Calculated properties

According to r²SCAN+U+rVV10 shifted to the HSE06 gap, monoclinic vanadyl molybdate (VMoO₅) [Cm, monoclinic] has a long-wavelength limit of the optical refractive index n∞ of 2.57, a high-frequency relative permittivity of 6.61, a n(589 nm) of 2.54, an optical anisotropy Δn in the long-wavelength limit of 0.766, a Δn at 589 nm of 0.379 and a photon energy at which the direct absorption coefficient reaches 1 μm⁻¹ of 1.67 eV.
According to HSE06 hybrid DFT, monoclinic Ca₂O₂Cl₃ [C2/m, monoclinic] has a calculated Eg^dir of 3.68 eV.
At the r²SCAN+U level, triclinic UCu₂RbBr₈ [P1̄, triclinic] shows a magnetization M of 0.08 μ_B/atom.
According to r2SCAN meta-GGA, SrCu12 [I4/mmm] has a mean atoms-in-molecules (AIM) charge on Sr of 1.35 e and a mean atoms-in-molecules (AIM) charge on Cu of -0.11 e.
According to r²SCAN+rVV10, triclinic C₁₂H₁₆Cl₃Cu₃N₄ [P1̄, triclinic] has a formation energy of -0.17 eV per atom.
At the r2SCAN meta-GGA level, triclinic TlNpO₆Te [P1, triclinic] shows an electron DOS mass mde of 45 mₑ, an effective density of states in the conduction band at room temperature of 7.5e+21 per cm³, an energy separation to the next conduction band of 0.50 eV, a hole effective mass mp* of 2.3 mₑ, a density of states effective mass of holes of 5.2 mₑ and an effective density of states at the valence band edge at room temperature of 2.9e+20 per cm³.
According to HSE06 hybrid DFT, monoclinic TmHo₂CeN₄ [P2/m, monoclinic] (remark: 4f moments left out) has a max. abs. magnetic moment per Ce atom (within atomic spheres) of 0.73 μB.
According to r2SCAN meta-GGA, monoclinic Nd₂GeO₅ [P2₁/c, monoclinic] has an electron effective mass in a direction tilted 18 degrees from the perpendicular to the ab plane of 0.42 mₑ, a b-axis electron effective mass of 0.49 mₑ and an electron effective mass at 18° from the a axis of 0.52 mₑ.
According to r2SCAN meta-GGA, monoclinic ordered ScHf₀.₂₅Zr₀.₇₅ [C2/m, monoclinic] has a Hf magnetic moment of 0.10 μB.
According to r2SCAN meta-GGA, monoclinic AlPd₈V₂ [C2/m, monoclinic] has a volume per atom of 14.6 A^3/atom.
According to r2SCAN meta-GGA, tetragonal YCe₄N₅ [I4/mmm, tetragonal] has a formation energy of -1.74 eV per atom.
According to r2SCAN meta-GGA, tetragonal AuPtNb₂ [P4/mmm, tetragonal] (remark: metallic, and in good metals electrons carry most of the heat) has an electronic thermal conductivity κe at room temperature estimated using the Wiedemann-Franz law of 50 W/m·K, a Pugh's ductility index (B/G) of 2.39, a longitudinal wave speed cL of 4.87 km s⁻¹, a S-wave velocity VS of 2.52 km s⁻¹, an average sound velocity of 2.82 km s⁻¹, a TD of 329 K and a minimum lattice thermal conductivity of 0.84 W/m·K.
At the r2SCAN meta-GGA level, triclinic ZnNaHP₂O₇ [P1̄, triclinic] shows an electron occupation of the 2p subshell per oxygen atom of 5.1 and a mean energy of the filled oxygen 2p states measured from the valence band edge of -2.91 eV.
According to r2SCAN meta-GGA, TaRu2Be [Fm-3m] has an interband contribution to ε2 at 3 eV of 18 and an interband contribution to ε2 at 5 eV of 12.
At the r2SCAN meta-GGA level, LaMg9Zn2 [I41/amd] shows an average Bader volume of La of 30.5 Å³, an average Bader volume of Mg of 12.5 Å³ and an average Bader volume of Zn of 54.2 Å³.
At the r²SCAN+rVV10 level, trigonal Pd₂LaBaSb₂ [P3̄m1, trigonal] shows a barium electric field gradient (Vzz) of -5.21 ×10²¹ V/m², a (Vxx − Vyy)/Vzz at the Ba site of 0.00, a magnitude of the Ba quadrupole coupling constant of 29.8 MHz, a highest-frequency Ba NQR line of 14.9 MHz, a lanthanum electric field gradient (Vzz) of -0.91 ×10²¹ V/m² and a (Vxx − Vyy)/Vzz at the La site of 0.00.